First-principles data

1. N on O's site in amorphous In-Ga-Zn oxide (In:Ga:Zn = 10:1:1): DD-PBE0 (remark: a learned potential made the glass; not checked against measurements, and a related check on crystals missed; the sites that gave a value needn't be typical) site-to-site standard deviation of the oxygen vacancy filling energy (from ½N2, charge 0 → -1, EF at the conduction band minimum) 0.50 eV, site-to-site standard deviation of the oxygen vacancy filling energy (from ½N2, charge +2 → -1, EF at the conduction band minimum) 0.69 eV